DFT results

* Ni2RhZn3 (space group P4/mmm): DFT-r2SCAN resistivity times mean free path, ρλ (along c) 20.98 10⁻¹⁶ Ω m²
* B2BaCPt2 (space group I4/mmm): DFT-r2SCAN resistivity times mean free path, ρλ (along c) 27.38 10⁻¹⁶ Ω m²
* AuScSn (space group P63mc): DFT-PBEsol resistivity times mean free path, ρλ (along c) 94.23 10⁻¹⁶ Ω m²
* CaGeO (space group P4/nmm): DFT-PBEsol resistivity times mean free path, ρλ (along c) 380.9 10⁻¹⁶ Ω m²
* NiRu2Y3 (space group P4/mmm): DFT-r2SCAN resistivity times mean free path, ρλ (along c) 12.45 10⁻¹⁶ Ω m²
* HfPdZn4 (space group P6/mmm): DFT-r2SCAN resistivity times mean free path, ρλ (along c) 13.67 10⁻¹⁶ Ω m²
* GaSc3Zn2 (space group P-3m1): DFT-r2SCAN resistivity times mean free path, ρλ (along c) 16.05 10⁻¹⁶ Ω m²
* BaNiSn3 (space group I4mm), on the lattice of SrNiSn3: DFT-r2SCAN resistivity times mean free path, ρλ (along c) 26.44 10⁻¹⁶ Ω m²
* P3Ta2 (space group P-6m2), on the lattice of Mo2P3: DFT-r2SCAN (remark: doubtful) resistivity times mean free path, ρλ (along c) 16.09 10⁻¹⁶ Ω m²
* Mo4TaW (space group P-3m1): DFT-r2SCAN resistivity times mean free path, ρλ (along c) 7.789 10⁻¹⁶ Ω m²
* AgTi (space group P-6m2): DFT-r2SCAN resistivity times mean free path, ρλ (along c) 44.15 10⁻¹⁶ Ω m²
* Pd3SiZr2 (space group R-3m): DFT-PBEsol resistivity times mean free path, ρλ (along c) 11.69 10⁻¹⁶ Ω m²
* AsNbP (space group P4/nmm): DFT-r2SCAN resistivity times mean free path, ρλ (along c) 22.11 10⁻¹⁶ Ω m²
* hcp Au (space group P63/mmc): DFT-PBEsol resistivity times mean free path, ρλ (along c) 8.607 10⁻¹⁶ Ω m²
* SrLaCu2P2 (space group P-3m1), on the lattice of SrLaPt2P2: DFT-r2SCAN resistivity times mean free path, ρλ (along c) 204.7 10⁻¹⁶ Ω m²
* AuSc2Zr2 (space group I4/mmm): DFT-PBEsol resistivity times mean free path, ρλ (along c) 11.98 10⁻¹⁶ Ω m²
* Au3P2 (space group P-4m2): DFT-r2SCAN resistivity times mean free path, ρλ (along c) 17.00 10⁻¹⁶ Ω m²
* Cu3Te2 (space group P4mm): DFT-r2SCAN resistivity times mean free path, ρλ (along c) 30.57 10⁻¹⁶ Ω m²
* SrCd2Sn2 (space group I4/mmm): DFT-r2SCAN resistivity times mean free path, ρλ (along c) 29.07 10⁻¹⁶ Ω m²
* CaPdAl (space group P4/nmm): DFT-PBEsol resistivity times mean free path, ρλ (along c) 33.45 10⁻¹⁶ Ω m²
* ZrNb (space group P4/nmm): DFT-PBEsol resistivity times mean free path, ρλ (along c) 8.922 10⁻¹⁶ Ω m²
* CPd2V2 (space group R-3m): DFT-r2SCAN resistivity times mean free path, ρλ (along c) 17.92 10⁻¹⁶ Ω m²
* Au2B (space group P63/mmc): DFT-r2SCAN resistivity times mean free path, ρλ (along c) 8.365 10⁻¹⁶ Ω m²
* RuO2 (space group P42/mnm): DFT-r2SCAN resistivity times mean free path, ρλ (along c) 15.07 10⁻¹⁶ Ω m²